With r2SCAN+rVV10, we obtain for cobalt scandium vanadium sulfide (CoScVS$_{4}$) (space group #74) a mean atomic volume of 18.7 A^3/atom.

With r2SCAN+rVV10, we obtain for GeSbSe (space group P-3m1) a density of 5.46 g/cc, an energy above the lowest-energy combination of other phases of 63 meV/atom, a cohesive energy (E$_{coh}$) of 3.28 eV/atom and a total density of states (TDOS) at E$_{F}$ of 0.03 per eV per atom.

With r2SCAN+rVV10, we obtain for B$_{4}$O$_{5}$S (space group #5) a theoretical bandgap of 4.24 eV.

With r2SCAN, we obtain for RuScAg₂O₅ (space group P2₁/c) a heat of formation of -1.51 eV/atom.

Calculations on Cu$_{8}$Cr$_{4}$Ge$_{7}$O$_{24}$ (space group #10) with HSE06 yield a theoretical bandgap of 1.79 eV.

Calculations on MgNiFeGaO$_{5}$ (space group #8) with r2SCAN+U yield an energy gain ΔE of the spin-spiral (SS) state vs. the lowest collinear state of 12.0 meV per magnetic atom.

Calculations on the Ti-V-Co-Ga compound Ti$_{2}$V$_{4}$CoGa$_{3}$ (space group #160) with r2SCAN yield a mean atomic volume of 14.2 A^3/atom.

Calculations on Sr$_{5}$C$_{2}$Te (space group #13) with r2SCAN yield a heat of formation of -0.54 eV/atom.